Q: What does rev-vdW-DF2 give for an antimony-for-selenium substitution (Sb_Se) in Bi3SeS3 [P21/m] (1 out of 4) (remark: doubtful: it includes the strain energy of another functional's geometry)?
A: The substitutional energy is 0.61 eV.